Simulation summary

With r2SCAN with HSE06 band edges, we obtain for a manganese-for-hafnium substitution (MnHf) in hafnium oxide (Pca21) (remark: further charges may be stable) a zero phonon line (hole capture at charge -2) of 3.12 eV, a relaxation energy (hole capture at charge -2) of 1.19 eV, a mean phonon energy (hole capture at charge -2) of 55 meV, a lower bound on the Huang Rhys factor (hole capture at charge -2) of 21.4, a classical barrier to nonradiative capture (hole capture at charge -2) of 0.79 eV and an emission peak if radiative (hole capture at charge -2) of 1.93 eV. With hybrid DFT (HSE06), we obtain for a bismuth-for-gallium substitution (BiGa) in gallium arsenide (remark: further charges may be stable) a zero phonon line (hole capture at charge 0) of 0.80 eV, a relaxation energy (hole capture at charge 0) of 0.17 eV, a mean phonon energy (hole capture at charge 0) of 24 meV, an emission peak if radiative (hole capture at charge 0) of 0.63 eV and an emission width at 300 K (hole capture at charge 0) of 0.23 eV. With r2SCAN with HSE06 band edges, we obtain for a niobium-for-zirconium substitution (NbZr) in Sr6ZrO8 (Fm-3m) (remark: further charges may be stable) a zero phonon line (hole capture at charge 0) of 4.61 eV. Calculations on a chromium-for-zinc substitution (CrZn) in zinc oxide with r2SCAN with HSE06 band edges (remark: further charges may be stable) yield a zero phonon line (hole capture at charge +1) of 1.78 eV, a relaxation energy (hole capture at charge +1) of 0.95 eV, a mean phonon energy (hole capture at charge +1) of 64 meV, a lower bound on the Huang Rhys factor (hole capture at charge +1) of 14.8, a classical barrier to nonradiative capture (hole capture at charge +1) of 0.18 eV and an emission peak if radiative (hole capture at charge +1) of 0.84 eV. Calculations on V on Bi's site in SrBi6O4(PO4)4 (P-1) (site 2i at 0.33 0.13 0.51) with r2SCAN with HSE06 band edges yield a zero phonon line (hole capture at charge 0) of 2.48 eV, a relaxation energy (hole capture at charge 0) of 1.20 eV, a mean phonon energy (hole capture at charge 0) of 67 meV, a lower bound on the Huang Rhys factor (hole capture at charge 0) of 18.1, a classical barrier to nonradiative capture (hole capture at charge 0) of 0.34 eV and an emission peak if radiative (hole capture at charge 0) of 1.28 eV. Calculations on antisite gallium on the neodymium sublattice (GaNd) in BaNdGaO4 (P212121) with r2SCAN with HSE06 band edges yield a zero phonon line (hole capture at charge -1) of 3.66 eV, a relaxation energy (hole capture at charge -1) of 1.45 eV, a mean phonon energy (hole capture at charge -1) of 43 meV, a classical barrier to nonradiative capture (hole capture at charge -1) of 0.84 eV, an emission peak if radiative (hole capture at charge -1) of 2.21 eV and an emission width at 300 K (hole capture at charge -1) of 0.71 eV. Calculations on a fluorine-for-oxygen substitution (FO) in strontianite (strontium carbonate) (Pnma) (4c position, (x, y, z) = (0.1, 0.25, 0.59)) with r2SCAN with HSE06 band edges (remark: further charges may be stable) yield a zero phonon line (hole capture at charge -1) of 3.47 eV. With r2SCAN+rVV10 with HSE06 band edges, we obtain for a niobium-for-zirconium substitution (NbZr) in ZrSnF6 (P2/c) a zero phonon line (hole capture at charge 0) of 2.74 eV, a relaxation energy (hole capture at charge 0) of 1.30 eV, a mean phonon energy (hole capture at charge 0) of 56 meV, a lower bound on the Huang Rhys factor (hole capture at charge 0) of 23.1, a classical barrier to nonradiative capture (hole capture at charge 0) of 0.40 eV and an emission peak if radiative (hole capture at charge 0) of 1.44 eV.